Crystal	Symmetry	Functional	net magnetization [Bohr magnetons per atom]
TlBi3In7SbS18	Pm	HSE06+D3	0.00